Simulation summary

Within PBE+D3(BJ), CdBrI (P-4m2) is found to have a density of 4.817 g cm⁻³, a lattice parameter along the a axis of 4.292 Å and a mean Cd-site bond distance (CN = 4) of 2.725 Å.